Simulation summary

A defect pair of a C interstitial defect and a C interstitial defect ($\mathrm{C_{i}}$–$\mathrm{C_{i}}$) in diamond cubic Si (charge -1, spin 1/2, about Cs symmetry, nucleus: Si with 2 C at 1.78 to 1.86 Å and 3 Si at 2.32 to 2.48 Å, 1.86 Å from the atom with the most spin, mean of 2 alike) was studied in PBEsol on HSE06 geometries (remark: the isotropic part lacks core polarization), where its ²⁹Si a$_{iso}$ equals 17.1 MHz and its axial spin-dipolar term b of the ²⁹Si A-tensor (A∥ = a$_{iso}$ + 2b) equals -0.44 MHz.